Computed values

At the binary-encounter-Bethe (BEB) theory on G0W0 levels//ωB97X-D3(BJ) level, gaseous FeBr(CO) (name: bromo(carbonyl)iron) (remark: not checked against measurements) shows a total electron-impact ionization cross section at 70 eV of 10.8 Å², a total electron-impact ionization cross section at 100 eV of 10.8 Å², a total electron-impact ionization cross section at 200 eV of 9.13 Å², a total electron-impact ionization cross section at 500 eV of 5.73 Å² and a total electron-impact ionization cross section at 1000 eV of 3.58 Å².